At the harmonic transition-state theory on RPBE//rev-vdW-DF2 level, Al(CH3)3* → Al(CH3)2* + CH3* on Ru(10-15) precovered with 5.9 Al atoms/nm² (lateral cell area: 1.35 nm²) (remark: an adsorbed state may be short-lived; it may split as it lands; no saddle, as the path falls straight to the products; may be too fast, as any rise to the separated fragments isn't counted; further bonds break past the saddle) shows a log10 k_fwd (s⁻¹) at 200 °C of 12.8, a log10 k_fwd (s⁻¹) at 300 °C of 12.9 and a log10 k_fwd (s⁻¹) at 400 °C of 12.9.
According to harmonic transition-state theory on optB88-vdW//rev-vdW-DF2, the loss of one F atom from adsorbed MoOF4 to the Mo(110) surface, leaving MoOF3* and F*, at a hydrogen precoverage of 10.7 atoms per nm² (lateral cell area: 1.12 nm²) (remark: the same calculation in rev-vdW-DF2 missed its lab check on clean surfaces' barriers; the saddle is mainly another motion than the bond's breaking; may be too fast, as any rise to the separated fragments isn't counted) has a log10 k_fwd (s⁻¹) at 200 °C of 9.5, a log10 k_fwd (s⁻¹) at 300 °C of 10.2, a log10 k_fwd (s⁻¹) at 400 °C of 10.7 and a log10 of the reactive uptake coefficient at 300 °C, excluding site blocking by the layer of 0.0.